Simulation summary

amorphous Al₂O₃ bearing 7.2 fluorine atoms per square nanometer, surface Al atom (bonded to F and 3 O; 1.6 Å below the adsorbate-free surface's top heavy atom) beside intact adsorbed H2O2, surface coverage 0.90 nm⁻² | HSE06 ΔSCF on r2SCAN+rVV10 geometries (remark: its lab check passed, but had no case like this; one small patch, and a learned potential made the glass; the surface is metastable, as it has a lower form; its calibration, in a metal, may not carry over; a bond of the surface opens) | Al 2p3/2 BE (vs. E_vac of the adsorbate-free surface, one-point calibration to experiment): 81.09 eV